First-principles data

Within r2SCAN+rVV10, the (101) face of orthorhombic InZnY3CaSe8 (space group Pmn21) is found to have a γ_surf of 0.66 J m-2.

The (111) face of monoclinic Na2Mo2O7 (sodium dimolybdate) (space group C2/m) was studied in PBEsol, where its γ_surf equals 0.26 J m-2.